Computed values

Calculations on NbSi [Cmmm] with WC yield a density of states within about 0.4 eV of the Fermi level of 0.527 states/eV per atom. Calculations on Hg2PbSeTe2 [P3m1] with r2SCAN yield a density of 7.092 g/cm³, a mean distance to the nearest neighbour of 2.839 Å, a lattice constant a of 4.552 Å, a lattice constant c of 12.30 Å and a mean distance from the Hg site to its 4 nearest neighbours of 2.799 Å. Calculations on ordered LiVSe1.5S0.5 [P3m1] with TASK yield a hole mass (harmonic mean over directions) of 1.229 m_e. Calculations on ZrSb2O6F2 [P-3m1] with r²SCAN+D3(BJ) (remark: doubtful) yield a mean distance to the nearest neighbour of 1.876 Å and a mean distance from the Sb site to its 4 nearest neighbours of 1.860 Å. With PET-MAD-S 1.6 (machine-learned potential), we obtain for BiSbTe [Pnma] a formation energy of -0.09 eV per atom. Calculations on Cr3Nb2 [I4/mmm] with r2SCAN yield a density of 8.115 g/cm³, a mean distance to the nearest neighbour of 2.581 Å, a lattice constant a of 3.022 Å, a lattice constant c of 15.32 Å and a mean distance from the Nb site to its 14 nearest neighbours of 2.816 Å. Calculations on PtSn2S6 [C2/m] with rev-vdW-DF2 yield a formation energy of -0.52 eV per atom. With RPA@r²SCAN, we obtain for ordered Mg0.5Cd0.5B2 [Pmma] an energy relative to the Pmmm order of 4.860 meV/atom.